First-principles data

free-standing HfO₂ slab (parent phase: monoclinic P21/c, orientation: (011), cation layers: 8), 2×1 in-plane supercell, unpassivated / r2SCAN+rVV10 (remark: not checked against measurements; the k-mesh can miss a band edge) / ionisation energy (mean of both faces): 6.35 eV / electron affinity (mean of both faces): 1.85 eV / calculated band gap (counting any surface states): 4.50 eV
free-standing Hf₀.₅Zr₀.₅O₂ slab (parent phase: monoclinic P21/c, orientation: (110), cation layers: 8), 38 Å² in-plane cell with alternate Hf and Zr layers, 1 O replaced by 1 × 2 F at each of the two surfaces / one-shot HSE06 on r2SCAN+rVV10 orbitals and geometries (remark: this method missed its lab check; the k-mesh can miss a band edge) / ionisation energy (from the bulk band edge, face with the higher vacuum level): 9.15 eV / ionisation energy (from the bulk band edge, face with the lower vacuum level): 9.10 eV
free-standing ZrO₂ slab (parent phase: monoclinic P21/c, orientation: (111), cation layers: 5), surface oxygen replaced by chlorine (2 Cl per O), 1 O exchanged per side per 49 Å² / r2SCAN+rVV10 (remark: not checked against measurements; the k-mesh can miss a band edge) / ionisation energy (face with the higher vacuum level): 7.92 eV / ionisation energy (face with the lower vacuum level): 7.55 eV / electron affinity (face with the higher vacuum level): 4.28 eV / electron affinity (face with the lower vacuum level): 3.91 eV / calculated band gap (counting any surface states): 3.64 eV